DFT results

DFT (r2SCAN) gives Ga3BP4 (space group Cm) a calculated density of 3.982 g/cm³, an avg. NN distance r_NN of 2.176 Å, a cell parameter a of 13.71 Å, a unit-cell edge length b of 3.672 Å, a cell parameter along the c axis of 6.402 Å and a conventional-cell β of 117.2 deg.
hybrid DFT (HSE06) gives AuAg (space group I41/amd) an E_form of -0.06 eV atom⁻¹. Experimentally, Ag0.5Au0.5 (alloy, Fm-3m) has a formation enthalpy of -0.95 kcal/mol (solid solution).